tetragonal Al24PtTi7(001) slab [P4/mmm, tetragonal] by r2SCAN => E_surf 1.71 J m⁻²
Sc3Ir4Al [Pmmm] by r2SCAN => K0 194 GPa
L12 TiAl3 [Pm-3m] by PBEsol => total magnetic moment per atom 0.00 μB per atom
Cd5Se4S [P3m1], Sb on Se's site by the study of a defect (r²SCAN+rVV10, against HSE06's band edges) => defect formation energy E_f (EF at midgap, most favorable chemical potentials) 1.30 eV